DFT results

1. SnSSe, sheet: r2SCAN+D3(BJ) (remark: doubtful) IP 6.36 eV
2. galena (PbS) in Fm-3m: LDA (remark: doubtful: the gap is so narrow that the bands may be inverted) conduction-band effective mass 0.12 m_0; vs observed: electron mass 0.1 m_e
3. tetragonal Al2GaInN6Sc2 in No. 99, 2:2 superlattice: PBE theoretical electronic band gap 0.32 eV
4. Hf2SnSiO8 in Pc, 2 + 2 superlattice: SevenNet-l3i5+D3(BJ) (machine-learned potential) K$_0$ 207 GPa